DFT results

DD-PBE0 on HSE06 geometries gives a lead atom occupying a hafnium lattice site in baddeleyite-type HfO2 (charge -1, spin 1/2, about C1 symmetry, nucleus: O with 3 Hf at 2.12 to 2.19 Å and 1 Pb at 2.30 Å, 2.3 Å from the atom with the most spin) (remark: this charge is never the stable one) an isotropic ¹⁷O hyperfine coupling a of -72.9 MHz, an axial ¹⁷O hyperfine coupling b (A∥ = a + 2b) of -16.6 MHz, a quadrupole coupling eQVzz/h of ¹⁷O of -1.04 MHz and a net spin on the atom (in its Voronoi cell) of 0.106 electrons. hybrid DFT (HSE06) predicts that the titanium-boron pair (Ti_Mg–B_Mg) in periclase (MgO) (charge +2, spin 1/2, about C1 symmetry, nucleus: O with 1 Ti at 2.01 Å and 4 Mg at 2.02 to 2.11 Å, 2.01 Å from the atom with the most spin) has an isotropic ¹⁷O hyperfine coupling a of 2.29 MHz, an axial ¹⁷O hyperfine coupling b (A∥ = a + 2b) of -3.38 MHz, a quadrupole coupling eQVzz/h of ¹⁷O of -1.02 MHz, a field-gradient asymmetry η of 0.88, a net spin on the atom (in its Voronoi cell) of 0.019 electrons and a net p spin on the atom (in its PAW sphere) of 0.004 electrons. hybrid DFT (HSE06) gives the vacancy-tungsten pair (V_Hf–W_Hf) in ZrHfO4 (Pc) (polar orthorhombic phase, Hf and Zr in alternate (001) planes, charge -3, spin 1/2, about C1 symmetry, nucleus: O with 1 W at 1.82 Å and 1 Zr at 2.13 Å, 1.82 Å from the atom with the most spin) an isotropic ¹⁷O hyperfine coupling a of -0.79 MHz, an axial ¹⁷O hyperfine coupling b (A∥ = a + 2b) of -13.0 MHz, a quadrupole coupling eQVzz/h of ¹⁷O of 3.23 MHz, a field-gradient asymmetry η of 0.22, a net spin on the atom (in its Voronoi cell) of 0.066 electrons and a net p spin on the atom (in its PAW sphere) of 0.031 electrons. hybrid DFT (HSE06) predicts that Ca on Al's site next to Ga on Al's site in alpha-Al2O3 (R-3c) (charge 0, spin 1/2, about C1 symmetry, nucleus: O with 3 Al at 1.87 to 2.00 Å, with the most spin) has an isotropic ¹⁷O hyperfine coupling a of -54.2 MHz, an axial ¹⁷O hyperfine coupling b (A∥ = a + 2b) of -90.7 MHz, a quadrupole coupling eQVzz/h of ¹⁷O of -9.29 MHz, a field-gradient asymmetry η of 0.34, a net spin on the atom (in its Voronoi cell) of 0.554 electrons and a net s spin on the atom (in its PAW sphere) of 0.011 electrons. DD-PBE0 on HSE06 geometries gives a gallium atom occupying a zirconium lattice site in monoclinic ZrO2 (P2_1/c) (charge +1, spin 1, about C1 symmetry, nucleus: O with 3 Zr at 2.08 to 2.18 Å and 1 O at 2.32 Å, 5.13 Å from the atom with the most spin) (remark: a lower, rearranged state exists) an isotropic ¹⁷O hyperfine coupling a of -19.1 MHz, an axial ¹⁷O hyperfine coupling b (A∥ = a + 2b) of -20.5 MHz, a quadrupole coupling eQVzz/h of ¹⁷O of -3.59 MHz and a net spin on the atom (in its Voronoi cell) of 0.250 electrons. DD-PBE0 on HSE06 geometries gives a manganese atom occupying a tin lattice site in cassiterite (SnO2) (charge +1, spin 2, about C2v symmetry, nucleus: O with 1 Mn at 1.85 Å and 2 Sn at 2.11 Å, 1.85 Å from the atom with the most spin) an isotropic ¹⁷O hyperfine coupling a of 2.44 MHz, an axial ¹⁷O hyperfine coupling b (A∥ = a + 2b) of 3.78 MHz, a quadrupole coupling eQVzz/h of ¹⁷O of 7.29 MHz and a net spin on the atom (in its Voronoi cell) of -0.005 electrons. PBEsol on HSE06 geometries predicts that the sodium-boron pair (Na_i–B_Si) in alpha-quartz SiO2 (P3_221) (charge +1, spin 1/2, about C1 symmetry, nucleus: O with 1 Si at 1.67 Å and 1 Na at 2.26 Å, with the most spin) (remark: not fully relaxed) has an isotropic ¹⁷O hyperfine coupling a of -23.3 MHz, an axial ¹⁷O hyperfine coupling b (A∥ = a + 2b) of -111 MHz, a quadrupole coupling eQVzz/h of ¹⁷O of -12.3 MHz and a net spin on the atom (in its Voronoi cell) of 0.759 electrons. DD-PBE0 on HSE06 geometries predicts that the lithium-iron pair (Li_Ga–Fe_Ga) in beta-Ga2O3 (charge -2, spin 5/2, on the Ga site with 6 O at a mean 2.00 Å and the Ga site with 6 O at a mean 2.00 Å, about C1 symmetry, nucleus: O with 1 Ga at 1.79 Å, 1 Fe at 1.86 Å and 1 Li at 2.06 Å, 1.86 Å from the atom with the most spin) has an isotropic ¹⁷O hyperfine coupling a of -15.5 MHz, an axial ¹⁷O hyperfine coupling b (A∥ = a + 2b) of -2.17 MHz, a quadrupole coupling eQVzz/h of ¹⁷O of -4.14 MHz and a net spin on the atom (in its Voronoi cell) of 0.220 electrons.